Computed values

K2NiRh2O6 in C2/m
functional: r2SCAN+U shifted to the HSE06 gap
refractive index at 589 nm (at 47° from b): 1.72
refractive index at 589 nm (at 44° from c): 2.08
refractive index at 589 nm (at 34° from a): 4.27

BaCoRuO5 in P-1
functional: r2SCAN+U
electron density of states mass: 1.5 m_e
effective density of conduction states at 300 K: 4.6e+19 per cm³
distance to the next conduction band of its spin: 0.14 eV
distance to the conduction bottom of the other spin: 0.29 eV
hole mass: 1.7 m_e
hole density of states mass: 1.1 m_e

Zr6RuIr5 in P2/m, 99Ru Mössbauer spectroscopy
functional: r2SCAN meta-GGA
isomer shift against Ru metal (Ru): -0.12 mm/s
quadrupole coupling (Ru): 0.36 mm/s
field gradient Vzz (Ru): 4.67 ×10²¹ V/m²
field gradient's asymmetry (Ru): 0.67

La2Pt3Ge in Pmm2
functional: r2SCAN meta-GGA
absorption of a small sphere in water (400 to 700 nm): 17 μm²/μm³
absorption of a small sphere in water (700 to 1350 nm): 6.2 μm²/μm³